Simulation summary

Formula; System; Method; Remark; Result
water attack on cluster-modeled GeO₂ (Ge(OH)₃-OGe(OH)₃) with Ge-O bond rupture in aqueous solution; microsolvated by 6 additional waters, in pure water, associative channel; ωB97M-V/C-PCM//B3LYP-D4; this method missed its lab check; "Gibbs free energy of activation ΔG‡ at 25 °C for the greatest climb from the reactants or any previously reached minimum 46.9 kJ mol⁻¹; base-10 logarithm of the per-bond Eyring rate (s⁻¹) in neat water at 25 °C 4.6"
the aqueous cleavage of the Zr-N bond of Zr(OH)3-NHZr(OH)3 (a cluster model of the oxidised surface of a nitride of Zr) by H2O2 (keeping its O-O bond); 3 further explicit waters, etchant at 1 mol/L, a path on which the metal first binds the new group; LC-ωPBE-D3(BJ)/SMD//B3LYP-D4; "this method missed its lab check; the metal has fewer neighbors than in many solids, so may react far more easily than its film; the metal may hold too few waters; ωB97M-V's barriers on metals are below measured ones; forms with a further bridge, which can be much lower, were left out"; "Gibbs free energy of activation ΔG‡ at 25 °C for the greatest climb from the reactants or any previously reached minimum 61.2 kJ mol⁻¹; log₁₀(k_TST/s⁻¹) per bond (25 °C, [etchant] = 1 M) 2.1"
aqueous-phase water attack that cleaves the Si-C bond of a low-k carbon-doped oxide model (the Si(OSiH₃)₂(OH)-CH₃ cluster); 3 further explicit waters, in pure water, an alternative to the lowest path found, dissociative path; LC-ωPBE-D3(BJ)/SMD//B3LYP-D4; "this method missed its lab check; rough, as a constrained structure stands in for a saddle"; Gibbs free energy of activation ΔG‡ at 25 °C for the greatest climb from the reactants or any previously reached minimum 210.1 kJ mol⁻¹
the aqueous oxidation of the Si-Si bond of Si(OH)3-SiH2F (a cluster model of silicon) by H2O2; 3 further explicit waters, etchant at 1 mol/L, multistep oxidation; ωB97M-V/C-PCM//B3LYP-D4; this method missed its lab check; "Gibbs free energy of activation ΔG‡ at 25 °C for the greatest climb from the reactants or any previously reached minimum 66.4 kJ mol⁻¹; log₁₀(k_TST/s⁻¹) per bond (25 °C, [etchant] = 1 M) 1.2"
aqueous Zr(OH)₂F-OZr(OH)₃ + H₂O₂ reaction (Zr–O cleaved, etchant O–O bond preserved, ZrO₂ cluster model); 3 added explicit waters, c(etchant) = 1 mol/L, via initial addition of the new group to the metal; r2SCAN-D4/SMD//B3LYP-D4; "this method missed its lab check; the metal has fewer neighbors than in many solids, so may react far more easily than its film; the metal may hold too few waters; ωB97M-V's barriers on metals are below measured ones; forms with a further bridge, which can be much lower, were left out"; "Gibbs free energy of activation ΔG‡ at 25 °C for the greatest climb from the reactants or any previously reached minimum 47.8 kJ mol⁻¹; log₁₀(k_TST/s⁻¹) per bond (25 °C, [etchant] = 1 M) 4.4"
the aqueous oxidation of the Si-H bond of SiH(SiH3)2-H (a cluster model of silicon) by HO2⁻; 6 further explicit waters, etchant at 1 mol/L, multistep oxidation; PBE0-D3(BJ)/SMD//B3LYP-D4; this method missed its lab check; "Gibbs free energy of activation ΔG‡ at 25 °C for the greatest climb from the reactants or any previously reached minimum 77.4 kJ mol⁻¹; log₁₀(k_TST/s⁻¹) per bond (25 °C, [etchant] = 1 M) -0.8"
aqueous cleavage of the Si-As bond of SiH2(OH)-AsH2 (a cluster model of arsenic-doped silicon) by OH⁻ with N(CH3)4⁺; 3 more waters included explicitly, 1 mol dm⁻³ etchant with its components already associated, proceeds associatively; LC-ωPBE-D3(BJ)/SMD//B3LYP-D4; this method missed its lab check; "Gibbs free energy of activation ΔG‡ at 25 °C for the greatest climb from the reactants or any previously reached minimum 60.4 kJ mol⁻¹; log10 of the per-bond transition state theory rate in s⁻¹ at 25 °C with 1 M preformed etchant complex 2.2"
Si-Ge bond breaking by HF(aq) in SiGe modeled as a Si(OH)₂F-GeH₃ cluster; 1 M etchant, 3 more waters treated explicitly, associative channel; LC-ωPBE-D3(BJ)/SMD//B3LYP-D4; "this method missed its lab check; ωB97M-V's barriers for Ge and SiGe are far above those from measured etch rates"; "Gibbs free energy of activation ΔG‡ at 25 °C for the greatest climb from the reactants or any previously reached minimum 80.4 kJ mol⁻¹; log₁₀(k_TST/s⁻¹) per bond (25 °C, [etchant] = 1 M) -1.3"
Si–N bond cleavage by F⁻ in the silicon nitride cluster model Si(NH₂)₃-NH₂ in aqueous solution; 1 M etchant, 4 more waters treated explicitly, associative channel; PBE0-D3(BJ)/SMD//B3LYP-D4; "this method missed its lab check; ωB97M-V's Si-N barriers are far below those from measured etch rates"; "Gibbs free energy of activation ΔG‡ at 25 °C for the greatest climb from the reactants or any previously reached minimum 55.2 kJ mol⁻¹; log₁₀(k_TST/s⁻¹) per bond (25 °C, [etchant] = 1 M) 3.1"
the aqueous cleavage of the Al-N bond of AlCl2(H2O)-NHAl(OH)2(H2O) (a cluster model of AlN) by HF; 3 further explicit waters, etchant at 1 mol/L, a path on which the metal first binds the new group; r2SCAN-D4/SMD//B3LYP-D4; "this method missed its lab check; the metal has fewer neighbors than in many solids, so may react far more easily than its film; the metal may hold too few waters; ωB97M-V's barriers on metals are below measured ones; forms with a further bridge, which can be much lower, were left out"; "Gibbs free energy of activation ΔG‡ at 25 °C for the greatest climb from the reactants or any previously reached minimum 57.0 kJ mol⁻¹; log₁₀(k_TST/s⁻¹) per bond (25 °C, [etchant] = 1 M) 2.8"
Zr-O bond breaking by HF(aq) in ZrO₂ modeled as a Zr(OH)₃-OZr(OH)₃ cluster; extra explicit H2O: 4, etchant: 1 mol/L, path: alternative to lowest found, mechanism: metal binds incoming group first; ωB97M-V/SMD//B3LYP-D4; "this method missed its lab check; the metal has fewer neighbors than in many solids, so may react far more easily than its film; the metal may hold too few waters; ωB97M-V's barriers on metals are below measured ones; forms with a further bridge, which can be much lower, were left out"; Gibbs free energy of activation ΔG‡ at 25 °C for the greatest climb from the reactants or any previously reached minimum 55.9 kJ mol⁻¹
the aqueous cleavage of the Si-Ge bond of SiH2F-GeH3 (a cluster model of SiGe) by OH⁻; 3 further explicit waters, etchant at 1 mol/L, associative path; ωB97M-V/C-PCM//B3LYP-D4; "this method missed its lab check; rough, as its top isn't a saddle; ωB97M-V's barriers for Ge and SiGe are far above those from measured etch rates"; "Gibbs free energy of activation ΔG‡ at 25 °C for the greatest climb from the reactants or any previously reached minimum 38.3 kJ mol⁻¹; log₁₀(k_TST/s⁻¹) per bond (25 °C, [etchant] = 1 M) 6.1"
hydrolysis of the Ge-Ge bond in Ge(GeH₃)(OH)F-GeH₃ (a cluster model of germanium) in aqueous solution; +3 explicit H2O, pure H2O, direct, no adduct, not the lowest path found; PBE0-D3(BJ)/SMD//B3LYP-D4; "this method missed its lab check; ωB97M-V's barriers for Ge and SiGe are far above those from measured etch rates"; Gibbs free energy of activation ΔG‡ at 25 °C for the greatest climb from the reactants or any previously reached minimum 140.0 kJ mol⁻¹
aqueous cleavage of the Si-Cl bond of Si(OSiH3)3-Cl (a cluster model of SiO2 with leftover Cl) by F⁻; 1 M etchant, 3 more waters treated explicitly, associative channel; ωB97M-V/SMD//B3LYP-D4; this method missed its lab check; "Gibbs free energy of activation ΔG‡ at 25 °C for the greatest climb from the reactants or any previously reached minimum 35.9 kJ mol⁻¹; log₁₀(k_TST/s⁻¹) per bond (25 °C, [etchant] = 1 M) 6.5; base-10 logarithm of the second-order rate constant per bond in L/(mol·s) from the Eyring equation at 25 °C and infinite dilution 6.5"
Si-O scission by HO₂⁻(aq) (no O-O scission in the anion, SiO₂ modeled as the cluster Si(OSiH₃)₃-OH); associative alternative to the lowest reaction path identified, at 1 M etchant with 3 more explicit waters; LC-ωPBE-D3(BJ)/SMD//B3LYP-D4; this method missed its lab check; Gibbs free energy of activation ΔG‡ at 25 °C for the greatest climb from the reactants or any previously reached minimum 76.8 kJ mol⁻¹
attack of aqueous F⁻, accompanied by NH₄⁺, that breaks the Si–Si bond of the Si cluster model SiH(SiH₃)(OH)-SiH₃; 3 additional explicit water molecules, 1 M preassociated etchant, alternative associative pathway, not the lowest path found; PBE0-D3(BJ)/SMD//B3LYP-D4; this method missed its lab check; Gibbs free energy of activation ΔG‡ at 25 °C for the greatest climb from the reactants or any previously reached minimum 71.9 kJ mol⁻¹
Sn–O bond cleavage in Sn(OH)F₂-OSn(OH)₃ (a cluster model of SnO₂) by F⁻ in aqueous solution; 3 added explicit waters, c(etchant) = 1 mol/L, via initial addition of the new group to the metal; LC-ωPBE-D3(BJ)/SMD//B3LYP-D4; "this method missed its lab check; the metal has fewer neighbors than in many solids, so may react far more easily than its film; the metal may hold too few waters; ωB97M-V's barriers on metals are below measured ones; forms with a further bridge, which can be much lower, were left out"; "Gibbs free energy of activation ΔG‡ at 25 °C for the greatest climb from the reactants or any previously reached minimum 71.1 kJ mol⁻¹; log₁₀(k_TST/s⁻¹) per bond (25 °C, [etchant] = 1 M) 0.3"
W-O bond breaking by HF₂⁻(aq) in WO₃ modeled as a WO₂(OH)-OWO₂OH cluster; 2 added explicit waters, c(etchant) = 1 mol/L, via initial addition of the new group to the metal; ωB97M-V/C-PCM//B3LYP-D4; "this method missed its lab check; rough, as its top isn't a saddle; the metal has fewer neighbors than in many solids, so may react far more easily than its film; the metal may hold too few waters; ωB97M-V's barriers on metals are below measured ones; forms with a further bridge, which can be much lower, were left out"; "Gibbs free energy of activation ΔG‡ at 25 °C for the greatest climb from the reactants or any previously reached minimum 39.7 kJ mol⁻¹; log₁₀(k_TST/s⁻¹) per bond (25 °C, [etchant] = 1 M) 5.8"
Si-O bond breaking by H₃PO₄(aq) in SiO₂ modeled as a Si(OSiH₃)(OH)₂-OSiH₃ cluster; 1 M etchant, 6 more waters treated explicitly, associative channel; r2SCAN-D4/SMD//B3LYP-D4; this method missed its lab check; "Gibbs free energy of activation ΔG‡ at 25 °C for the greatest climb from the reactants or any previously reached minimum 66.3 kJ mol⁻¹; log₁₀(k_TST/s⁻¹) per bond (25 °C, [etchant] = 1 M) 1.2"
aqueous cleavage of the Ti-N bond of Ti(OOH)(OH)2-NHTi(OH)3 (a cluster model of titanium nitride in peroxide) by HF2⁻; 3 added explicit waters, c(etchant) = 1 mol/L, via initial addition of the new group to the metal; LC-ωPBE-D3(BJ)/SMD//B3LYP-D4; "this method missed its lab check; a structure keeps a stray imaginary mode; rough, as its top isn't a saddle; the metal has fewer neighbors than in many solids, so may react far more easily than its film; the metal may hold too few waters; ωB97M-V's barriers on metals are below measured ones; forms with a further bridge, which can be much lower, were left out"; "Gibbs free energy of activation ΔG‡ at 25 °C for the greatest climb from the reactants or any previously reached minimum 27.3 kJ mol⁻¹; log₁₀(k_TST/s⁻¹) per bond (25 °C, [etchant] = 1 M) 8.0"
cleavage of the Si(OH)F-Si back bond (the Si-Si bond) by aqueous HF and H₃O⁺ on an edge of a ten-atom Si cluster capped with H, representing a Si(100) face; 3 additional explicit water molecules, 1 M preassociated etchant, alternative associative pathway, not the lowest path found; PBE0-D3(BJ)/SMD//B3LYP-D4; this method missed its lab check; Gibbs free energy of activation ΔG‡ at 25 °C for the greatest climb from the reactants or any previously reached minimum 94.3 kJ mol⁻¹
aqueous oxidation of the Si-H bond of Si-H at a corner of a ten-atom cage cut from silicon and capped with H, as on a (111) face (a cluster model of silicon) by peracetic acid with HF; 3 extra waters included explicitly, relative to the preassociated etchant at 1 M, single-step oxidation path; ωB97M-V/SMD//B3LYP-D4; this method missed its lab check; "Gibbs free energy of activation ΔG‡ at 25 °C for the greatest climb from the reactants or any previously reached minimum 134.8 kJ mol⁻¹; log10 of the per-bond transition state theory rate in s⁻¹ at 25 °C with 1 M preformed etchant complex -10.8"
aqueous cleavage of the Si-C bond of SiF3-CH=CH2 (a cluster model of a low-k film, as made or after a plasma) by water; microsolvated by 3 additional waters, in pure water, associative channel; DLPNO-CCSD(T)/CBS//B3LYP-D4 plus ωB97M-V/SMD solvation; this method missed its lab check; "Gibbs free energy of activation ΔG‡ at 25 °C for the greatest climb from the reactants or any previously reached minimum 134.1 kJ mol⁻¹; base-10 logarithm of the per-bond Eyring rate (s⁻¹) in neat water at 25 °C -10.7"
Si–N bond cleavage in SiF₃-NHSi(CH₃)₃ (a cluster model of SiCN) by F⁻ in aqueous solution; 1 M etchant, 3 more waters treated explicitly, associative channel; PBE0-D3(BJ)/SMD//B3LYP-D4; "this method missed its lab check; ωB97M-V's Si-N barriers are far below those from measured etch rates"; "Gibbs free energy of activation ΔG‡ at 25 °C for the greatest climb from the reactants or any previously reached minimum 43.5 kJ mol⁻¹; log₁₀(k_TST/s⁻¹) per bond (25 °C, [etchant] = 1 M) 5.2"